First-principles data

Crystal & Space group & System & Theory & Remark & Result \\
\hline
hexagonal HfPdGa & P$\bar{6}$2m & - & HSE06 & - & lowest optical phonon frequency at Γ (imaginary shown as negative) 96.69 cm-1 \\
tetragonal IrPt$_{4}$Ni$_{3}$ & I4/mmm & - & r2SCAN+SOC & - & magnetic moment 0.4 μB/atom \\
triclinic NiS$_{2}$O$_{7}$ & P$\bar{1}$ & - & PBEsol & - & highest spin moment of any atom 1.637 μB \\
cubic Hf$_{4}$Ir$_{3}$RhPt$_{4}$Zn$_{4}$ & P$\bar{4}$3m & - & MACE-MPA-0 (machine-learned potential) & without LO-TO splitting & top zone-centre optical mode 182 cm-1 \\
orthorhombic MgHgSeTe & Pmm2 & same cell size and shape as CdHgSeTe & r2SCAN & - & lowest optical phonon frequency at Γ (imaginary shown as negative) 27.18 cm-1 \\
rhombohedral MoMn$_{3}$Te$_{8}$ & R$\bar{3}$m & - & BEEF-vdW & - & magnetic moment 0.8 μB/atom \\
monoclinic MgBeMn$_{2}$Te$_{4}$ & Cm & uniaxial strain ε = +4.5% along [010] & PBEsol & - & V/N 29 Å^3/atom \\
tetragonal Cs$_{3}$MnO$_{4}$ & I$\bar{4}$2m & - & mTASK & - & calculated E$_{gap}$ 2.3 eV \\
rhombohedral KTlPb$_{2}$Br$_{6}$ & R3 & - & HSE06 & - & calculated E$_{g}$ (direct) 3.183 eV; median of the energy distribution of optical transitions 6.472 eV \\
cubic BaCa$_{3}$O$_{4}$ & Pm$\bar{3}$m & - & PBEsol & - & Poisson's ratio (Voigt–Reuss–Hill average) 0.251; isotropic aggregate V$_{P}$ 6.518 km/s; S-wave velocity of the polycrystalline material 3.757 km/s; Debye temperature from elastic wave velocities 494.0 K \\
tetragonal Mn$_{2}$PtIn$_{3}$ & P4/mmm & - & r2SCAN & - & magnetic moment 1.2 μB/atom \\
monoclinic ScRhCoSi$_{2}$ & C2 & uniaxial strain ε = +1% along [100] & r2SCAN & - & electronic DOS in a window of about ±0.4 eV centered on the Fermi energy 0.474 states/eV per atom; strain energy 1.252 meV per atom; uniaxial stress (+ tensile, − compressive) 2.692 GPa \\
P2-sodium cobalt oxide & P6$_{3}$/mmc & - & r2SCAN & - & ΔE$_{f}$ -1.6 eV atom⁻¹ \\
ZrGeO4 & I-4m2 & - & SevenNet-l3i5+D3(BJ) (machine-learned potential) & - & elastic constant C$_{44}$ 35.31 GPa; Poisson's ratio (Voigt–Reuss–Hill average) 0.369; isotropic aggregate V$_{P}$ 6.881 km/s; S-wave velocity of the polycrystalline material 3.132 km/s; Debye temperature from elastic wave velocities 449.2 K \\
tetragonal Sn$_{4}$ZnTe$_{5}$ & I4 & - & PBEsol & - & ΔE$_{f}$ -0.2 eV atom⁻¹ \\
tetragonal CrCoPt$_{2}$ & P4/mmm & under biaxial strain of +3% in the (001) plane & PBEsol & doubtful & magnetic moment 0.3 μB/atom \\